Cu2InAlO4 (copper indium aluminum oxide) in P2/m, neutral indium on the aluminum site, 32-atom supercell; GGA-PBEsol; average displacement of first-nearest-neighbor atoms away from the defect site: 0.203 Å; maximum host-atom displacement Δr_max: 0.229 Å